First-principles data

Crystal & Space group & System & Method & Remark & Result & measured \\
\hline
CoPd$_{3}$ & P4/mmm & - & DFT-LDA & - & density of states N(E) averaged over approximately E$_{F}$ ± 0.2 eV 1.668 states/eV per atom; average v$_{F}$ 1.987 10⁵ m/s; spin polarization near the Fermi level -49.97 %; maximum spin magnetic moment on a single atom 1.966 μB & CoPd3 (phase not stated): ordered moment 2 μB (for Co, neutron diffraction) \\
WNbS$_{3}$Se & P3m1 & - & PBE+D3(BJ) & - & E$_{form}$ -0.96 eV/atom & - \\
LiNiVO$_{4}$ (lithium nickel vanadate) & Cmcm & - & PBE+U & - & maximum spin magnetic moment on a single atom 1.754 μB & - \\
TiMoN & Imma & - & PW91 & - & density of states N(E) averaged over approximately E$_{F}$ ± 0.2 eV 0.613 states/eV per atom & - \\
LaC3O6H3 & R3m & - & PET-OMat-S (machine-learned potential) & - & cell volume per atom 11.0 A^3/atom & - \\
BiSb3Te6 & - & sheet & PBE+D3 & - & calculated minimum direct band gap 0.685 eV & - \\
rock-salt zirconium nitride & - & -3% (001) biaxial strain & MACE-MPA-0 (machine-learned potential) & - & energy relative to the unstrained structure 42.89 meV/atom; average of the two in-plane principal stresses (tension taken as positive) -20.51 GPa & - \\
ordered InGa$_{0.5}$Al$_{0.5}$O$_{3}$ & Cm & +1% (001) biaxial strain & r2SCAN meta-GGA & - & cell volume per atom 11.8 A^3/atom & - \\
ordered ZnGa$_{0.5}$In$_{1.5}$O$_{4}$ & R$\bar{3}$m & +2.4% (0001) biaxial strain & r2SCAN meta-GGA & - & energy relative to the unstrained structure 12.01 meV/atom; average of the two in-plane principal stresses (tension taken as positive) 6.480 GPa & - \\
NiSi2 & Fm-3m & +1.5% biaxial strain in the (001) plane & WC & - & density of states N(E) averaged over approximately E$_{F}$ ± 0.2 eV 0.306 states/eV per atom; average v$_{F}$ 6.800 10⁵ m/s & - \\
LiAg$_{3}$ & P6$_{3}$/mmc & +3% (0001) biaxial strain & PBE+D3(BJ)-ATM & - & total density of states (TDOS) at E$_{F}$ 0.296 states/eV per atom; energy relative to the unstrained structure 10.91 meV/atom; average of the two in-plane principal stresses (tension taken as positive) 3.492 GPa & - \\
NiAlCo & P3m1 & at the lattice parameters of NiIrCo & GGA-PBEsol & - & mean nearest-neighbour (NN) spacing 2.525 angstrom; ⟨d$_{NN}$⟩ (Al site, 12-fold coordination) 2.564 angstrom & - \\
IrAgO$_{3}$ & Fd$\bar{3}$m & - & DFT-LDA & - & cell volume per atom 12.2 A^3/atom & - \\
CaCdHg$_{6}$S$_{8}$ & P$\bar{4}$2m & - & DFT-LDA & - & isotropic shear modulus μ (Hill approximation) 12.88 GPa; VRH-averaged elastic modulus E 36.12 GPa; elastic constant C$_{11}$ 71.00 GPa; elastic constant C$_{12}$ 56.80 GPa; elastic constant C$_{13}$ 56.64 GPa; elastic constant C$_{33}$ 72.13 GPa & - \\
SnC (tin carbide) & P6$_{3}$/mmc & - & DFT-LDA & - & cell volume per atom 22.7 A^3/atom & - \\
SnS (tin monosulfide) & Pnma & +1% [001] uniaxial strain & HSE06@PBE & doubtful: the k-points may have missed a band edge, or a crossing of bands & calculated bandgap energy 1.01 eV & unstrained SnS (orthorhombic, Pnma): band gap 1.09 eV (300 K, direct) \\
MnTe (manganese telluride) & Fm$\bar{3}$m & ferromagnetic order & GGA-PBEsol & - & net spin moment 2.12 μB per atom & - \\
Ni$_{3}$Cu$_{2}$Al$_{5}$ & P4/mmm & - & WC & doubtful: the k-mesh, or the interpolation on it, may be too coarse & density of states N(E) averaged over approximately E$_{F}$ ± 0.2 eV 0.274 states/eV per atom & - \\
CsBa2PI2 & P-6m2 & +1.12% shear strain between [0001] and [11-20] & PBE+D3 & - & calculated minimum direct band gap 1.160 eV & - \\
RhPtPb$_{4}$ & Cmme & +1% [100] uniaxial strain & MACE-MPA-0 (machine-learned potential) & - & cell volume per atom 23.8 A^3/atom & - \\
BiSc$_{3}$O$_{6}$ & R3 & - & SevenNet-0+D3(BJ) (machine-learned potential) & - & bulk elastic modulus 145 GPa & - \\
TiTe$_{2}$ (titanium ditelluride) & P6$_{3}$/mmc & at the lattice parameters of MoTe$_{2}$ & GGA-PBE & - & total density of states (TDOS) at E$_{F}$ 0.663 states/eV per atom & - \\
RbPb$_{2}$I$_{5}$ & I4/mcm & +2.25% (110) biaxial strain & GGA-PBEsol & - & energy relative to the unstrained structure 3.696 meV/atom; average of the two in-plane principal stresses (tension taken as positive) 0.665 GPa & - \\
WCu & Pmma & at the lattice parameters of WIr & GGA-PBEsol & - & density of states N(E) averaged over approximately E$_{F}$ ± 0.2 eV 0.666 states/eV per atom; average v$_{F}$ 4.339 10⁵ m/s; ħω_p (directional average) 5.444 eV; (ρλ)_avg over directions 8.898 10⁻¹⁶ Ω m² & - \\